Crystal	System	Functional	Remark	Closest approach of the molecule's Ru to any surface W atom [Å]	Closest approach of the molecule's C to any surface W atom [Å]	Closest approach of the molecule's H to any surface W atom [Å]	Relative lengthening of the molecule's most elongated Ru-C bond upon adsorption [%]	Bader charge of the adsorbate [e]
bare W(110)	(1,3-cyclohexadiene)(p-cymene)ruthenium adsorbed, 1.13 nm² cell	r2SCAN+rVV10	crowded by its periodic images; the adsorbed molecule has a nearly broken bond	2.52	2.21	2.00	72	-2.00